Calculated properties

Cu2HgGeSTe3 (space group Cm)
functional: HSE06
remark: doubtful
theoretical energy band gap: 0.3 eV

Mo₆PdRh (space group Pm-3)
functional: MACE-MPA-0 (machine-learned potential)
volume: 16 Å^3/atom

CN₆O (space group Pnma), at 1 GPa
functional: HSE06+D3(BJ)
theoretical energy band gap: 4.8 eV

Co₂Cu₂Fe₃ (space group C2/m)
functional: PBEsol+SOC
magnetization M: 1.5 Bohr magnetons per atom

F₄SbTl (space group C2)
functional: DSH
theoretical energy band gap: 6.6 eV

palladium diphosphide (space group Pa-3), on the lattice of NiP2
functional: r2SCAN
theoretical Eg^dir: 1.311 eV

AsGaIn₅N₅ (space group Cm), -2% biaxial strain in the (001) plane
functional: LDA
theoretical energy band gap: 0.0 eV

Ge2N2O (space group Cmc21)
functional: rMGGAC
remark: doubtful
hole effective mass mh* harmonically averaged over directions: 1.489 m0

MoRuCoAl (space group Pmmm), on the lattice of TaRuCoAl
functional: LDA
magnetization M: 0.4 Bohr magnetons per atom

Ba₅CdGa₅ (space group P-6m2)
functional: AM05
near-Fermi-level density of states (DOS, window half-width ≈ 0.4 eV): 0.603 states/eV per atom

C₄H₆S (space group C2/c)
functional: rVV10
remark: doubtful: two programs disagree under rVV10
volume: 10 Å^3/atom

B₃Mn₅ (space group I4/mcm)
functional: MACE-MPA-0 (machine-learned potential)
min. optical phonon freq. at Γ (imag. as negative): 148.0 cm-1

AlGaMgS₃Se (space group P1)
functional: HSE06
lattice constant a: 5.557 Å
unit-cell parameter b: 5.630 Å
lattice constant c: 6.436 Å
calculated density: 3.049 g/cc
nearest-neighbor distance averaged over all atoms: 2.308 Å

AlAsIn₂P₂ (space group P3m1)
functional: PBEsol
hole effective mass mh* harmonically averaged over directions: 0.148 m0

ScC3O6H3 (space group R3m)
functional: PBEsol
theoretical energy band gap: 3.4 eV

Cd₄Hg₂S₃Se₃ (space group P3m1), -0.8% biaxial strain in the (0001) plane
functional: Stillinger-Weber (force field)
volume: 26 Å^3/atom

MoSi2-type HfPd₂
functional: WC
near-Fermi-level density of states (DOS, window half-width ≈ 0.2 eV): 0.608 states/eV per atom
mean Fermi velocity ⟨vF⟩: 4.352 10⁵ m/s

MoN₆TaW₄ (space group P-6m2)
functional: PBEsol+DMFT
largest paramagnetic-state d-shell local moment at long times: 0.112 μ_B
maximum instantaneous local moment of a d shell: 1.732 μ_B
mass enhancement factor: 1.034

C₄H₇I₂NS₂ (space group Cc), at 10 GPa
functional: MS-PBEl
hole effective mass mh* harmonically averaged over directions: 1.600 m0

triiron aluminide (space group I4/mmm)
functional: SevenNet-l3i5 (machine-learned potential)
volume: 12 Å^3/atom

Sr2Li2TiSe5 (space group C2/m)
functional: PBEsol
formation energy from the elements: -1.5 eV atom⁻¹

Ge2H2Cl4 (space group P21/c)
functional: r2SCAN+D3(BJ)
calculated density: 2.555 g/cc
nearest-neighbor distance averaged over all atoms: 1.834 Å
lattice constant a: 7.144 Å
unit-cell parameter b: 6.629 Å
lattice constant c: 8.220 Å
β angle of the conventional unit cell: 105.2 deg

Co₇Fe₂Pt₃ (space group C2/m)
functional: SevenNet-l3i5 (machine-learned potential)
bulk modulus B: 248 GPa

C₁₂H₁₂S₄ (space group C2/m), at 4.5 GPa
functional: rVV10
volume: 9 Å^3/atom

niobium iron antimonide (space group P6₃mc), on the lattice of HfFeSb
functional: PBEsol
theoretical Eg^dir: 0.184 eV

BaCuIO₆ (space group P-31m)
functional: WC
remark: doubtful: it includes the strain energy of another functional's geometry
formation energy from the elements: -0.8 eV atom⁻¹

Al₂Ni₃Y (space group Cmmm)
functional: PBEsol
near-Fermi-level density of states (DOS, window half-width ≈ 0.2 eV): 0.753 states/eV per atom

Ti2W3Ni (space group C2), at 6 GPa
functional: HSE06
volume: 15 Å^3/atom

potassium oxide, 2D form
functional: r2SCAN
remark: without LO-TO splitting
highest Γ-point phonon frequency: 306 cm-1

LaMnAl6 (space group P4/mmm), spins alternating (110) planes
functional: r2SCAN
magnetization M: 0.0 Bohr magnetons per atom

InPd₂Pt₃ (space group Fddd), -3% biaxial strain in the (001) plane, other dimensions held
functional: PBEsol
theoretical energy band gap: 0.0 eV

AuCa₂ClO₂ (space group R-3m)
functional: MS0
theoretical energy band gap: 3.2 eV